Compound & Symmetry & Theory & Result \\
\hline
Rb2LiVCl6 & C2/m & r²SCAN+U & root-mean-square displacement of Rb along one axis at 298 K 0.179 angstrom; root-mean-square displacement of Li along one axis at 298 K 0.175 angstrom; root-mean-square displacement of V along one axis at 298 K 0.114 angstrom; root-mean-square displacement of Cl along one axis at 298 K 0.162 angstrom \\
fluorite-type Ga2Pt & - & DFT (r2SCAN) & root-mean-square displacement of Pt along one axis at 298 K 0.117 angstrom; root-mean-square displacement of Ga along one axis at 298 K 0.114 angstrom \\
CuZrSi & Pnma, #62 & DFT (r2SCAN) & root-mean-square displacement of Zr along one axis at 298 K 0.062 angstrom; root-mean-square displacement of Cu along one axis at 298 K 0.077 angstrom; root-mean-square displacement of Si along one axis at 298 K 0.068 angstrom \\
hexagonal GeSb2Te4 & R-3m & r²SCAN+rVV10 & root-mean-square displacement of Ge along one axis at 298 K 0.138 angstrom; root-mean-square displacement of Sb along one axis at 298 K 0.123 angstrom; root-mean-square displacement of Te along one axis at 298 K 0.102 angstrom \\
LiZnPS4 & I-4 & DFT (r2SCAN) & root-mean-square displacement of Li along one axis at 298 K 0.152 angstrom; root-mean-square displacement of Zn along one axis at 298 K 0.120 angstrom; root-mean-square displacement of P along one axis at 298 K 0.099 angstrom; root-mean-square displacement of S along one axis at 298 K 0.120 angstrom \\
Bi2BaO6 & Fddd, #70 & DFT (r2SCAN) & root-mean-square displacement of Ba along one axis at 298 K 0.114 angstrom; root-mean-square displacement of Bi along one axis at 298 K 0.090 angstrom; root-mean-square displacement of O along one axis at 298 K 0.121 angstrom \\
GaFe5 & Cmmm, #65 & DFT (r2SCAN) & root-mean-square displacement of Fe along one axis at 298 K 0.072 angstrom; root-mean-square displacement of Ga along one axis at 298 K 0.076 angstrom \\
LaZnSbS & R-3m & r²SCAN+rVV10 & root-mean-square displacement of La along one axis at 298 K 0.098 angstrom; root-mean-square displacement of Zn along one axis at 298 K 0.127 angstrom; root-mean-square displacement of Sb along one axis at 298 K 0.102 angstrom; root-mean-square displacement of S along one axis at 298 K 0.100 angstrom \\
chalcopyrite-type zinc tin antimonide & - & r²SCAN+rVV10 & root-mean-square displacement of Zn along one axis at 298 K 0.126 angstrom; root-mean-square displacement of Sn along one axis at 298 K 0.112 angstrom; root-mean-square displacement of Sb along one axis at 298 K 0.110 angstrom \\
K2NiF4-type barium orthostannate & - & DFT (r2SCAN) & root-mean-square displacement of Ba along one axis at 298 K 0.081 angstrom; root-mean-square displacement of Sn along one axis at 298 K 0.058 angstrom; root-mean-square displacement of O along one axis at 298 K 0.095 angstrom \\
K3Co2F7 & C2 & r²SCAN+U & root-mean-square displacement of K along one axis at 298 K 0.122 angstrom; root-mean-square displacement of Co along one axis at 298 K 0.079 angstrom; root-mean-square displacement of F along one axis at 298 K 0.127 angstrom \\
Mg6SiO8 & Fm-3m & DFT (r2SCAN) & root-mean-square displacement of Mg along one axis at 298 K 0.064 angstrom; root-mean-square displacement of Si along one axis at 298 K 0.052 angstrom; root-mean-square displacement of O along one axis at 298 K 0.061 angstrom \\
K2CdSbS4H & P-1, #2 & r²SCAN+rVV10 & root-mean-square displacement of K along one axis at 298 K 0.169 angstrom; root-mean-square displacement of Cd along one axis at 298 K 0.141 angstrom; root-mean-square displacement of Sb along one axis at 298 K 0.126 angstrom; root-mean-square displacement of H along one axis at 298 K 0.260 angstrom; root-mean-square displacement of S along one axis at 298 K 0.152 angstrom \\
NbP (niobium phosphide) & I41md, #109 & DFT (r2SCAN) & root-mean-square displacement of Nb along one axis at 298 K 0.050 angstrom; root-mean-square displacement of P along one axis at 298 K 0.058 angstrom \\
VBa3S5 & Pnma, #62 & r²SCAN+rVV10 & root-mean-square displacement of Ba along one axis at 298 K 0.109 angstrom; root-mean-square displacement of V along one axis at 298 K 0.090 angstrom; root-mean-square displacement of S along one axis at 298 K 0.116 angstrom \\
AgPt5Si & P4/mmm, #123 & DFT (r2SCAN) & root-mean-square displacement of Pt along one axis at 298 K 0.077 angstrom; root-mean-square displacement of Ag along one axis at 298 K 0.077 angstrom; root-mean-square displacement of Si along one axis at 298 K 0.077 angstrom \\
HfZr3S8 & R-3m & r²SCAN+rVV10 & root-mean-square displacement of Hf along one axis at 298 K 0.103 angstrom; root-mean-square displacement of Zr along one axis at 298 K 0.111 angstrom; root-mean-square displacement of S along one axis at 298 K 0.102 angstrom \\
VGaMn3Se8 & R3m, #160 & DFT (r2SCAN) & root-mean-square displacement of Mn along one axis at 298 K 0.108 angstrom; root-mean-square displacement of Ga along one axis at 298 K 0.106 angstrom; root-mean-square displacement of V along one axis at 298 K 0.132 angstrom; root-mean-square displacement of Se along one axis at 298 K 0.112 angstrom \\
Ba2H3I & P-3m1, #164 & DFT (r2SCAN) & root-mean-square displacement of Ba along one axis at 298 K 0.113 angstrom; root-mean-square displacement of H along one axis at 298 K 0.188 angstrom; root-mean-square displacement of I along one axis at 298 K 0.132 angstrom \\
SrNi2P4 & Fddd & DFT (r2SCAN) & root-mean-square displacement of Sr along one axis at 298 K 0.103 angstrom; root-mean-square displacement of Ni along one axis at 298 K 0.079 angstrom; root-mean-square displacement of P along one axis at 298 K 0.075 angstrom \\
AlGaLi2Se4 & I-4, #82 & DFT (r2SCAN) & root-mean-square displacement of Li along one axis at 298 K 0.150 angstrom; root-mean-square displacement of Ga along one axis at 298 K 0.108 angstrom; root-mean-square displacement of Al along one axis at 298 K 0.106 angstrom; root-mean-square displacement of Se along one axis at 298 K 0.111 angstrom \\
ordered Sn0.5Ge0.5O2 & I41md, #109 & DFT (r2SCAN) & root-mean-square displacement of Sn along one axis at 298 K 0.054 angstrom; root-mean-square displacement of Ge along one axis at 298 K 0.057 angstrom; root-mean-square displacement of O along one axis at 298 K 0.070 angstrom \\
MnLaOSe2 & C2/m, #12 & DFT (r2SCAN) & root-mean-square displacement of La along one axis at 298 K 0.081 angstrom; root-mean-square displacement of Mn along one axis at 298 K 0.088 angstrom; root-mean-square displacement of O along one axis at 298 K 0.093 angstrom; root-mean-square displacement of Se along one axis at 298 K 0.094 angstrom \\
HfAgYS4 & Imma, #74 & DFT (r2SCAN) & root-mean-square displacement of Ag along one axis at 298 K 0.132 angstrom; root-mean-square displacement of Y along one axis at 298 K 0.106 angstrom; root-mean-square displacement of Hf along one axis at 298 K 0.094 angstrom; root-mean-square displacement of S along one axis at 298 K 0.097 angstrom \\
Ba2RhNbO6 & P63/mmc & DFT (r2SCAN) & root-mean-square displacement of Ba along one axis at 298 K 0.082 angstrom; root-mean-square displacement of Rh along one axis at 298 K 0.053 angstrom; root-mean-square displacement of Nb along one axis at 298 K 0.055 angstrom; root-mean-square displacement of O along one axis at 298 K 0.083 angstrom \\
Bi2Sr2Ba & P-3m1, #164 & r²SCAN+rVV10 & root-mean-square displacement of Ba along one axis at 298 K 0.135 angstrom; root-mean-square displacement of Sr along one axis at 298 K 0.138 angstrom; root-mean-square displacement of Bi along one axis at 298 K 0.130 angstrom \\
PtSrTeO6 & P312, #149 & DFT (r2SCAN) & root-mean-square displacement of Sr along one axis at 298 K 0.084 angstrom; root-mean-square displacement of Pt along one axis at 298 K 0.063 angstrom; root-mean-square displacement of Te along one axis at 298 K 0.064 angstrom; root-mean-square displacement of O along one axis at 298 K 0.088 angstrom \\
MoTeSe & R3m, #160 & r²SCAN+rVV10 & root-mean-square displacement of Mo along one axis at 298 K 0.072 angstrom; root-mean-square displacement of Te along one axis at 298 K 0.078 angstrom; root-mean-square displacement of Se along one axis at 298 K 0.078 angstrom \\
Sn2Bi2Se5 & P-3m1, #164 & r²SCAN+rVV10 & root-mean-square displacement of Bi along one axis at 298 K 0.117 angstrom; root-mean-square displacement of Sn along one axis at 298 K 0.123 angstrom; root-mean-square displacement of Se along one axis at 298 K 0.107 angstrom \\
ZnCdMg2Se4 & I-42m, #121 & r²SCAN+rVV10 & root-mean-square displacement of Mg along one axis at 298 K 0.123 angstrom; root-mean-square displacement of Cd along one axis at 298 K 0.132 angstrom; root-mean-square displacement of Zn along one axis at 298 K 0.122 angstrom; root-mean-square displacement of Se along one axis at 298 K 0.112 angstrom \\
CrAlLa3Se7 & P1, #1 & r²SCAN+rVV10 & root-mean-square displacement of La along one axis at 298 K 0.101 angstrom; root-mean-square displacement of Al along one axis at 298 K 0.099 angstrom; root-mean-square displacement of Cr along one axis at 298 K 0.100 angstrom; root-mean-square displacement of Se along one axis at 298 K 0.103 angstrom \\
GaSrAs & Pnma, #62 & r²SCAN+rVV10 & root-mean-square displacement of Sr along one axis at 298 K 0.102 angstrom; root-mean-square displacement of Ga along one axis at 298 K 0.102 angstrom; root-mean-square displacement of As along one axis at 298 K 0.096 angstrom \\